r2SCAN predicts that the (100) surface of ZrMoO4 [Cmmm] (10.0 Å film) has a work function Φ of 4.9 eV.
WC gives the tetragonal Pd₂AuIn₂ (100) surface [No. 127] (7.4 Å slab) a work function Φ of 4.3 eV.
PBEsol gives the (11-20) surface of PtNi2Si3 [R3m] (3.7 Å film) (remark: doubtful: the cells may differ in a second way, such as a distortion that only some of them made, so their differences needn't come from the stated change) a work function Φ of 4.9 eV.
r2SCAN gives the cubic TiMnIrSn (110) surface [No. 216] (6.5 Å slab) (remark: doubtful) a work function Φ of 4.3 eV.